Computed values

* orthorhombic Al$_{3}$Ga$_{4}$N$_{3}$As$_{4}$ (Imm2), biaxially strained by +3% in the (010) plane, cell otherwise fixed: r2SCAN mean nearest-neighbour distance 2.227 Å, shortest Ga–X distance (X in the first shell) 2.064 Å, longest Ga–neighbour distance in the first coordination sphere 2.425 Å
* monoclinic C$_{8}$H$_{6}$Se$_{2}$ (P2$_{1}$/c): MGGAC calculated E$_{gap}$ 2.79 eV
* Ba3V2O8 (R-3m), +2% biaxial strain in the (0001) plane, other dimensions held: r2SCAN orientationally averaged effective hole mass (harmonic average) 2.386 m0, average of the two in-plane principal stresses (tension taken as positive) 3.010 GPa
* hexagonal ordered Mo$_{0.5}$W$_{0.5}$Te$_{2}$ (P$\bar{6}$m2): rev-vdW-DF2 E$_{form}$ -0.15 eV atom⁻¹
* cubic WIn$_{2}$Br$_{6}$ (Fm$\bar{3}$m): HSE06 (remark: without LO-TO splitting) highest optical phonon frequency at Γ 313 cm-1
* triclinic C$_{6}$F$_{8}$O$_{4}$ (P$\bar{1}$), +1.5% strain applied along the [100] axis: PBEsol+D3(BJ) calculated E$_{gap}$ 3.11 eV
* orthorhombic Co$_{2}$C (dicobalt carbide) (Pnnm), -2.25% strain applied along the [100] axis: WC (remark: doubtful: the average over energy may be far from the value at the Fermi level itself, and can even change the other way) electronic density of states near the Fermi level (within about 0.2 eV) 0.890 states/eV per atom
* tetragonal AlNi$_{2}$V (P4/mmm): HISS calculated E$_{gap}$ 0.00 eV [experimental value: AlNi2V (Heusler, Fm-3m): band gap = 0 eV (a metal, no gap)]
* gray arsenic (R$\bar{3}$m), biaxially strained by +2.4% in the (0001) plane, cell otherwise fixed: PBEsol+D3(BJ) E(ε) − E(0) 14.48 meV/atom, average of the two in-plane principal stresses (tension taken as positive) 4.712 GPa
* orthorhombic CuSrSi$_{2}$ (Cmcm): HSE06 volume per atom 19.2 A^3/atom
* monoclinic RuNiGe$_{2}$ (P2$_{1}$/m): r2SCAN electronic density of states near the Fermi level (within about 0.2 eV) 0.441 states/eV per atom
* trigonal Bi$_{4}$In$_{2}$CuAu (P3m1), (0001) biaxial strain, ε = +0.5%: PBEsol electronic density of states near the Fermi level (within about 0.2 eV) 0.498 states/eV per atom, E(ε) − E(0) 0.220 meV/atom, average of the two in-plane principal stresses (tension taken as positive) 0.306 GPa